Calculated properties

NaCdSbS3 (C2/c), neutral S vacancy (4-fold site), 24-atom cell, from the pure elements
functional: PET-OMat-S (machine-learned potential)
defect formation energy: 1.65 eV